Formula; Symmetry; System; Functional; Remark; Isotropic hyperfine constant a(²⁹Si) [MHz]; ²⁹Si dipolar hyperfine coupling T (A∥ = a_iso + 2T) [MHz]
β-silicon nitride; -; substitutional Fe on the Si site (Fe_Si), charge +1, spin 5/2, about Cs symmetry, nucleus: Si with 4 N at 1.72 to 1.74 Å, 3.1 Å from the atom with the most spin, mean of 2 alike; DD-PBE0 on HSE06 geometries; "a state with opposed spins is lower; not HSE06's ground state; the isotropic part lacks core polarization"; -4.82; -0.54
silicon; -; Al–S defect pair (Al_Si–S_Si), charge 0, spin 1/2, about Cs symmetry, nucleus: Si with 4 Si at 2.35 to 2.36 Å, 5.78 Å from the atom with the most spin; r2SCAN on HSE06 geometries; the isotropic part lacks core polarization; -27.6; -1.35
4H-SiC; P63mc; Ti on Si's site, 4H polytype, charge -1, spin 1/2, on the quasi-cubic site of Si, about C1 symmetry, nucleus: Si with 4 C at 1.83 to 1.90 Å, 3.13 Å from the atom with the most spin; DD-PBE0 on HSE06 geometries; "not fully relaxed; sensitive to the k-mesh; rough, as it's sensitive to the k-mesh; the isotropic part lacks core polarization"; -35.5; -1.29
low quartz (silica); -; B–Mg defect pair (B_Si–Mg_Si), charge 0, spin 1/2, about C1 symmetry, nucleus: Si with 4 O at 1.60 to 1.61 Å, 3.59 Å from the atom with the most spin; HSE06; the isotropic part lacks core polarization; 0.28; -0.30